First-principles data

[r2SCAN meta-GGA] Ti8Ta in #139: formation energy from the elements = 0.10 eV atom⁻¹
[r2SCAN meta-GGA] SrAl2(PO4)2F2 in #19: formation energy from the elements = -3.17 eV atom⁻¹
[r2SCAN meta-GGA] La2RhPd3P4 in #115: formation energy from the elements = -1.07 eV atom⁻¹
[r2SCAN meta-GGA] Sc2Ni3Si2 in #55: formation energy from the elements = -0.79 eV atom⁻¹